Computed values

free-standing (101) slab of tetragonal (P42/nmc) ZrO₂ with 6 cation layers, indexed on a 3.6 × 3.6 × 5.2 Å cell, with 2 H2O taken up on each face, doped with 1 Al for Zr and 1 interstitial H per 45 Å² cell, dopants in the middle layers; r²SCAN on r²SCAN+rVV10 geometries (remark: not checked against measurements; the doped film is only metastable; sensitive to the arrangement of H); vacuum-level step change abs(ΔE_vac(doped) − ΔE_vac(undoped)): 0.11 eV
freestanding HfO₂ membrane with (1̄11) faces and 6 cation layers, derived from the monoclinic P21/c polymorph, both faces carrying 2 H₂O each, Al-doped (2 Al for Hf, 1 V_O) per 44 Å² cell, dopants in the middle of the film; r²SCAN+rVV10 (remark: not checked against measurements; sensitive to the arrangement of H); vacuum-level step change abs(ΔE_vac(doped) − ΔE_vac(undoped)): 0.04 eV